Computed values

According to PBEsol, TaRu3RhAl3 (space group Amm2) has a volume of 13.8 Å³ per atom.
According to r2SCAN+rVV10, Cu2CoGeSe4 (space group I-42m) has a volume of 21.0 Å³ per atom.